{"compound": "Hg4STe3", "space_group": "P-43m", "system": "-1.5% biaxial strain in the (001) plane", "method": "SevenNet-l3i5+D3(BJ) (machine-learned potential)", "average volume per atom [Å³ per atom]": 32.6}
{"compound": "C6H18BGaO", "space_group": "P21/c", "system": "under 2 GPa", "method": "optB88-vdW", "conduction-band effective mass [m_0]": 0.97}
{"compound": "Ba2Sc2O5", "space_group": "C2/m", "system": "in the Sr2Sc2O5 lattice", "method": "r2SCAN+rVV10", "calculated VBM–CBM gap [eV]": 3.62}
{"compound": "MgPb4SSe4", "space_group": "I4/m", "system": "under 1.5 GPa", "method": "hybrid DFT (HSE06)", "lattice parameter a [Å]": 9.367, "lattice parameter c [Å]": 6.033, "mass density [g/cc]": 7.535, "mean nearest-neighbour (NN) spacing [Å]": 2.798, "smallest first-neighbour distance of lead [Å]": 2.878, "longest Pb–X distance (X = first-shell neighbor) [Å]": 3.202}
{"compound": "MgHg4STe4", "space_group": "Imm2", "method": "PET-OMAD-S (machine-learned potential)", "average volume per atom [Å³ per atom]": 32.1}
{"compound": "VNbO4", "space_group": "P-4m2", "method": "MGGAC", "maximum atom-resolved spin moment [μ_B]": 1.871}
{"compound": "BaCaAg2As2", "space_group": "P-3m1", "method": "PET-OMat-S (machine-learned potential)", "B_0 [GPa]": 49}
{"compound": "Sr2LaTaO6", "space_group": "R-3", "method": "HLE17", "calculated minimum direct energy gap [eV]": 3.595}
{"compound": "CaMg2CdTe3Se", "space_group": "P1", "method": "DFT (PBEsol)", "direction-averaged hole mass m_h (harmonic mean) [m_0]": 0.397, "relative energy vs. Immm ordering [meV atom⁻¹]": 2.088}
{"compound": "ordered AuIn0.5Ga0.5Te2", "space_group": "I-42m", "method": "hybrid DFT (HSE06)", "DOS near E_F (about ±0.2 eV) [states/eV per atom]": 0.015}
{"compound": "TaO", "space_group": "P4/nmm", "method": "RPA@r2SCAN", "E_f [eV/atom]": -1.79}
{"compound": "NbWAu8", "space_group": "P4/m", "method": "MACE-MPA-0 (machine-learned potential)", "remark": "without LO-TO splitting", "top zone-centre optical mode [cm⁻¹]": 149}
{"compound": "NbAgGe2", "space_group": "P4/nmm", "method": "hybrid DFT (HSE06)", "B_0 [GPa]": 139}
{"compound": "Sc2Ti2BiSb", "space_group": "I4mm", "method": "DFT (PBEsol)", "E_f [eV/atom]": -0.62}
{"compound": "ScInTe3", "space_group": "Cmc21", "method": "rev-vdW-DF2", "direction-averaged hole mass m_h (harmonic mean) [m_0]": 0.377}
{"compound": "La4PdO7", "space_group": "C2/m", "system": "-3% uniaxial strain along [100]", "method": "hybrid DFT (HSE06)", "calculated minimum direct energy gap [eV]": 2.380}
{"compound": "RhAuCd2In2", "space_group": "P4/mmm", "method": "MACE-MPA-0 (machine-learned potential)", "average volume per atom [Å³ per atom]": 23.1}
{"compound": "ordered GeS0.5Se1.5", "system": "free-standing 2D crystal", "method": "DFT (PBEsol)", "remark": "doubtful", "work function Φ [eV]": 5.70}
{"compound": "K3Zn2F7", "space_group": "I4/mmm", "method": "GW (G0W0 from HSE06)", "calculated VBM–CBM gap [eV]": 8.92}
{"compound": "NaBaAgHfS4", "space_group": "P-42c", "method": "SCAN", "remark": "doubtful: it includes the strain energy of another functional's geometry", "E_f [eV/atom]": -1.56}
{"compound": "C6H10Cl4N4Pt", "space_group": "P-1", "method": "HSE06+D3(BJ)", "remark": "doubtful: it includes the strain energy of another functional's geometry", "E_f [eV/atom]": -0.25}
{"compound": "Fe2PtNiN", "space_group": "P4/mmm", "method": "DFT (PBEsol)", "average volume per atom [Å³ per atom]": 10.9}
{"compound": "ordered Cd0.25Hg0.25Zn0.5Te", "space_group": "Pm", "method": "PET-OMat-S (machine-learned potential)", "min. optical phonon freq. at Γ (imag. as negative) [cm⁻¹]": 19.47}
{"compound": "Fr3RbCu4", "space_group": "Pmmm", "system": "+1% (001) biaxial strain", "method": "hybrid DFT (HSE06)", "calculated VBM–CBM gap [eV]": 0.00}
{"compound": "KBrCl6", "space_group": "C2/m", "method": "DFT (r2SCAN)", "remark": "doubtful", "direction-averaged hole mass m_h (harmonic mean) [m_0]": 1.501}
{"compound": "Zr3Pd2NiAl3", "space_group": "P-62m", "system": "+1% uniaxial strain along [11-20]", "method": "DFT (r2SCAN)", "mean ε_trans [%]": -0.336}
{"compound": "ScInAlN3", "space_group": "P3m1", "method": "SevenNet-l3i5 (machine-learned potential)", "remark": "without LO-TO splitting", "top zone-centre optical mode [cm⁻¹]": 757}
{"compound": "TaNb5C6", "space_group": "R32", "system": "-1.5% (0001) biaxial strain", "method": "DFT (PBEsol)", "average volume per atom [Å³ per atom]": 12.6}
{"compound": "TmCuGe", "space_group": "P63mc", "system": "-1.2% uniaxial strain along [11-20]", "method": "DFT (PBEsol)", "mean ε_trans [%]": 0.517}
{"compound": "TiNbMo3Al3", "space_group": "Pmm2", "system": "+4.5% shear strain between [100] and [001]", "method": "DFT (r2SCAN)", "mean nearest-neighbour (NN) spacing [Å]": 2.659, "smallest first-neighbour distance of molybdenum [Å]": 2.621, "longest Mo–X distance (X = first-shell neighbor) [Å]": 3.383}
{"compound": "As6WO12", "space_group": "R-3", "method": "PET-OMat-S (machine-learned potential)", "average volume per atom [Å³ per atom]": 17.8}
{"compound": "Cd4Hf3SnO12", "space_group": "P-1", "system": "-1.5% [001] uniaxial strain", "method": "PET-OMat-S (machine-learned potential)", "average volume per atom [Å³ per atom]": 12.6}